Simulation summary

cubic Sc2O3 (space group Ia-3), Fe on Sc's site, on the 8a site with 6 O neighbours at a mean 2.12 Å by hybrid DFT (HSE06) -> shortest Fe–O bond length, q = 0 2.06 angstrom, magnitude of the Fe displacement from its lattice site for defect charge 0 0.00 angstrom, shortest Fe–O bond length, q = -1 2.15 angstrom, magnitude of the Fe displacement from its lattice site for defect charge -1 0.00 angstrom